Computed values

formula, system, method, remark, Bader charge of the reacting N atom at the transition state [e], Bader charge of the reacting Ru atom at the transition state [e], Bader charge of the reacting C atom at the transition state [e]
amorphous Si3N4 surface with 4.3 NH2 nm⁻² and 4.3 NH nm⁻², "reaction Ru(tmm)(CO)3 → Ru(tmm)(CO)2* + CO (Ru(tmm)(CO)3 = tricarbonyl(trimethylenemethane)ruthenium) at a full inhibitor layer of butanal (bound by butanal → C4H8O*; 0.9 per nm²), 1.16 nm² cell", r2SCAN+rVV10, an unconfirmed saddle; one patch of a glass that a learned potential made; the slab has a lower form, -1.59, 0.85, 1.09